Within r2SCAN+rVV10 on r2SCAN geometries, an isolated Y atom dissolved interstitially in a-C:H (H atomic fraction 36%) (Fermi level at mid-gap) (remark: not checked against measurements; the glass is a bond-switching model; the cell was lower at charge 0, which isn't counted; an electronic state is unsure) is found to have a stable charge state q of 1 e. an interstitial Ni atom in fluorinated silicate glass (SiOF) containing 7% F (Fermi level at mid-gap) was studied in r²SCAN (remark: not checked against measurements; the glass is a bond-switching model), where its stable charge state q equals 1 e. In_i in amorphous La2Si2O7 (Fermi level at mid-gap) was studied in DD-PBE0 on r2SCAN geometries (remark: not checked against measurements; a learned potential made the glass), where its stable charge state q equals 3 e. an extra Ni atom in organosilicate glass (SiCOH) with CH2 as a quarter of its bridges (Fermi level at mid-gap) was studied in DD-PBE0 on r2SCAN geometries (remark: not checked against measurements; the glass is a bond-switching model), where its stable charge state q equals 1 e. Within HSE06 on r2SCAN geometries, an extra Ca atom in amorphous HfO2 (Fermi level at mid-gap) (remark: not checked against measurements; a learned potential made the glass) is found to have a stable charge state q of 2 e. Within HSE06 on r2SCAN geometries, one additional Rh atom in an amorphous SiOₓ network with x = 1.5 (Fermi level at mid-gap) (remark: not checked against measurements; the glass is a bond-switching model; no lower charge was tried) is found to have a stable charge state q of 0.00 e. Within DD-PBE0 on r2SCAN geometries, interstitial Y in amorphous BN with sp²-hybridized bonding (Fermi level at mid-gap) (remark: not checked against measurements; the glass is a bond-switching model) is found to have a stable charge state q of 1 e. Within HSE06 on r2SCAN geometries, one excess Ca atom in hydrogenated a-Si with 10% H (Fermi level at mid-gap) (remark: not checked against measurements; a learned potential made the glass; no lower charge was tried) is found to have a stable charge state q of 0.00 e. Within r²SCAN, an extra W atom in ordinary-density amorphous SiO2 built by bond switching (Fermi level at mid-gap) (remark: not checked against measurements; the glass is a bond-switching model; no lower charge was tried) is found to have a stable charge state q of 0.00 e. Ta_i in amorphous InGaZnO4 (Fermi level at mid-gap) was studied in r2SCAN+rVV10 on r2SCAN geometries (remark: not checked against measurements; a learned potential made the glass; the cell was lower at charge +4, which isn't counted), where its stable charge state q equals 5 e. Si-site Ga at the 90° C-core Shockley partial in SiC (F-43m) (Burgers vector 1/6⟨112⟩, line along ⟨110⟩, glide plane (111), core structure: glide set, with the double-period reconstruction, one defect per 12.3 Å of line) was studied in HSE06 on r2SCAN geometries (remark: not checked against measurements), where its thermodynamically stable defect charge state at the core, midgap Fermi level equals -1 e, its equilibrium charge state q in the bulk for EF = E_VBM + Eg/2 equals -1 e, its core-site defect level (0/-1) above bulk Ev equals 0.70 eV and its bulk defect level (0/-1) above Ev equals 0.25 eV. Within HSE06 on r2SCAN geometries, an extra Ag atom in amorphous Al3O3N (Fermi level at mid-gap) (remark: not checked against measurements; a learned potential made the glass) is found to have a stable charge state q of 1 e. Within HSE06 on r2SCAN geometries, an extra Ag atom in amorphous La2O3 (Fermi level at mid-gap) (remark: not checked against measurements; a learned potential made the glass) is found to have a stable charge state q of 1 e. B-site Cd at the 90° As-core Shockley partial in BAs (F-43m) (Burgers vector 1/6⟨112⟩, line along ⟨110⟩, glide plane (111), core structure: glide set, with the double-period reconstruction, one defect per 13.5 Å of line) was studied in HSE06 on r2SCAN geometries (remark: not checked against measurements), where its most stable charge state at the dislocation core with the Fermi level 46% of the way up the gap equals -1 e, its thermodynamically stable defect charge state in bulk, EF at 46% of the band gap above the VBM equals -1 e and its bulk defect level (0/-1) above Ev equals 0.25 eV. an additional Ni atom dissolved in a-SiC:H (42% H) (Fermi level at mid-gap) was studied in r²SCAN (remark: not checked against measurements; the glass is a bond-switching model), where its stable charge state q equals 0.00 e. an additional iridium atom in an amorphous Si-rich SiN:H matrix with 13 atomic percent hydrogen (Fermi level at mid-gap) was studied in PBEsol on r2SCAN geometries (remark: not checked against measurements; the glass is a bond-switching model; no lower charge was tried), where its stable charge state q equals -1 e. Ti_Ge at the 90° Shockley partial in Ge (Fd-3m) (Burgers vector 1/6⟨112⟩, line along ⟨110⟩, glide plane (111), core structure: glide set, with the double-period reconstruction, one defect per 16.1 Å of line) was studied in HSE06 on r2SCAN geometries (remark: not checked against measurements; an electronic state is unsure), where its thermodynamically stable defect charge state at the core, midgap Fermi level equals -1 e, its equilibrium charge state q in the bulk for EF = E_VBM + Eg/2 equals -1 e, its core-site defect level (0/-1) above bulk Ev equals 0.17 eV and its bulk defect level (0/-1) above Ev equals 0.38 eV. Within HSE06 on r2SCAN geometries, Al_C at the 90° Shockley partial in C (Fd-3m) (Burgers vector 1/6⟨112⟩, line along ⟨110⟩, glide plane (111), core structure: glide set, with the double-period reconstruction, one defect per 10.1 Å of line) (remark: not checked against measurements) is found to have a thermodynamically stable defect charge state at the core, midgap Fermi level of -1 e, an equilibrium charge state q in the bulk for EF = E_VBM + Eg/2 of -1 e, a core-site defect level (0/-1) above bulk Ev of 1.04 eV, a bulk defect level (+1/0) above Ev of 0.08 eV and a bulk defect level (0/-1) above Ev of 0.92 eV. an interstitial Fe atom in amorphous hydrogenated silicon carbonitride, a-SiCN:H, containing 39 at.% H (Fermi level at mid-gap) was studied in DD-PBE0 on r2SCAN geometries (remark: not checked against measurements; the glass is a bond-switching model), where its stable charge state q equals 0.00 e. Within HSE06 on r2SCAN geometries, Te on Sb's site at the Sb core of the 30° Shockley partial in GaSb (F-43m) (Burgers vector 1/6⟨112⟩, line along ⟨110⟩, glide plane (111), core structure: glide set, with its core atoms paired along the line, one defect per 17.3 Å of line) (remark: not checked against measurements; an electronic state is unsure) is found to have a thermodynamically stable defect charge state at the core, midgap Fermi level of -1 e and an equilibrium charge state q in the bulk for EF = E_VBM + Eg/2 of 1 e. Mg_i in amorphous Zn2SiO4 (Fermi level at mid-gap) was studied in DD-PBE0 on r2SCAN geometries (remark: not checked against measurements; a learned potential made the glass), where its stable charge state q equals 2 e. Within HSE06 on r2SCAN geometries, an extra Au atom in amorphous Al2O3 (Fermi level at mid-gap) (remark: not checked against measurements; a learned potential made the glass) is found to have a stable charge state q of 1 e. Within HSE06 on r2SCAN geometries, interstitial Be at the threading mixed (a+c) dislocation in AlN (P63mc) (Burgers vector 1/3⟨11-23⟩, line along [0001], glide plane (1-100), lowest core structure found, one defect per 10.0 Å of line) (remark: not checked against measurements) is found to have a thermodynamically stable defect charge state at the core, midgap Fermi level of 0.00 e, an equilibrium charge state q in the bulk for EF = E_VBM + Eg/2 of 2 e, a core-site defect level (+2/0) above bulk Ev of 2.48 eV, a core-site defect level (0/-2) above bulk Ev of 3.95 eV, a bulk defect level (+2/+1) above Ev of 3.64 eV and a bulk defect level (+1/0) above Ev of 4.36 eV. Within DD-PBE0 on r2SCAN geometries, an extra Rh atom in amorphous SiO2 with one OH group to six Si (Fermi level at mid-gap) (remark: not checked against measurements; the glass is a bond-switching model) is found to have a stable charge state q of 1 e. Within HSE06 on r2SCAN geometries, Ir_i in amorphous Si2N2O (Fermi level at mid-gap) (remark: not checked against measurements; a learned potential made the glass; no lower charge was tried; the guest binds to a flaw of the glass in some cells) is found to have a stable charge state q of -1 e. Within r2SCAN+rVV10 on r2SCAN geometries, Mg_i in amorphous Si4O5N2 (Fermi level at mid-gap) (remark: not checked against measurements; a learned potential made the glass; no lower charge was tried) is found to have a stable charge state q of 0.00 e. Within r²SCAN, one excess Rh atom in hydrogenated a-Si with 10% H (Fermi level at mid-gap) (remark: not checked against measurements; a learned potential made the glass; no lower charge was tried) is found to have a stable charge state q of -1 e. Within HSE06 on r2SCAN geometries, Y_i in amorphous In2O3 (Fermi level at mid-gap) (remark: not checked against measurements; a learned potential made the glass) is found to have a stable charge state q of 3 e. Within HSE06 on r2SCAN geometries, Na interstitial at an a-type TED in ZnO (P6_3mc) (Burgers vector 1/3⟨11-20⟩, line along [0001], glide plane (1-100), core structure: 8 ring, one defect per 10.4 Å of line) (remark: not checked against measurements) is found to have a thermodynamically stable defect charge state at the core, midgap Fermi level of 1 e and an equilibrium charge state q in the bulk for EF = E_VBM + Eg/2 of 1 e. Ir_i in amorphous Y2O3 (Fermi level at mid-gap) was studied in PBEsol on r2SCAN geometries (remark: not checked against measurements; a learned potential made the glass), where its stable charge state q equals 1 e. an extra Co atom in organosilicate glass (SiCOH) with CH2 as a quarter of its bridges (Fermi level at mid-gap) was studied in r²SCAN (remark: not checked against measurements; the glass is a bond-switching model), where its stable charge state q equals 1 e. Within HSE06 on r2SCAN geometries, a vacant In site at the In-core 30° Shockley partial dislocation in InP (F-43m) (Burgers vector 1/6⟨112⟩, line along ⟨110⟩, glide plane (111), core structure: glide set, with its core atoms paired along the line, one defect per 16.7 Å of line) (remark: not checked against measurements; a neighbour fills the vacancy at the core or in the bulk) is found to have a most stable charge state at the dislocation core with the Fermi level 65% of the way up the gap of 1 e, a thermodynamically stable defect charge state in bulk, EF at 65% of the band gap above the VBM of 1 e, a bulk defect level (+3/+1) above Ev of 0.39 eV and a bulk defect level (+1/-3) above Ev of 1.08 eV.